Calculated properties

Task: estimate the r²SCAN result for neodymium molybdenum oxide (Nd2Mo3O12) [#15].
Answer: density 5.16 g/cm³ and energy above competing phases -23 meV/atom
As measured, Nd2Mo3O12 (C2/c) has a density of 5.14 g/cm³.

Q: What does r²SCAN+rVV10 give for potassium niobium chloride (K2Nb3Cl9) [#12]?
A: The density is 3.23 g/cm³, the energy above competing phases is -33 meV/atom and the cohesive energy is 4.26 eV/atom.